Simulation summary

| formula | space group | case | theory | remark | hole mass (harmonic mean over directions) [m_e] |
|---|---|---|---|---|---|
| Cd2Cl3Br | P-6m2 | - | DFT (PBE) | doubtful | 3.322 |
| Sn3GeS8 | - | atomically thin sheet | DFT (PBEsol) | - | 0.410 |